With r2SCAN+U, we obtain for AlCrF6 (P-31c) a largest local spin moment inside an integration sphere of 2.42 μ_B, an average spin splitting within 1 eV below the valence band maximum of 0.009 eV, an avg. spin splitting (CBM to CBM + 1 eV) of 0.002 eV and an altermagnetic stabilisation energy, min E_other − min E_AM of 0.1 meV per magnetic atom.
With r2SCAN+U, we obtain for CrMnO6W (P-1) a largest local spin moment inside an integration sphere of 3.50 μ_B and an altermagnetic stabilisation energy, min E_other − min E_AM of -73 meV per magnetic atom.
With r2SCAN+U, we obtain for LiMnO4V (Cmcm) a largest local spin moment inside an integration sphere of 4.19 μ_B and an altermagnetic stabilisation energy, min E_other − min E_AM of -2.7 meV per magnetic atom.
With r2SCAN+U, we obtain for Cu2MgO8P2 (P1) a largest local spin moment inside an integration sphere of 0.76 μ_B.
Calculations on CrMg3N3 (P6_3/mmc) with r2SCAN meta-GGA yield a largest local spin moment inside an integration sphere of 0.77 μ_B.
Calculations on N2Sr (I4/mmm) with r2SCAN meta-GGA yield a largest local spin moment inside an integration sphere of 0.27 μ_B.
Calculations on Li6O7V2 (P-1) with r2SCAN+U yield a largest local spin moment inside an integration sphere of 0.75 μ_B.
Calculations on Al8Cr4Si3 (P-1) with r2SCAN meta-GGA yield a largest local spin moment inside an integration sphere of 2.00 μ_B.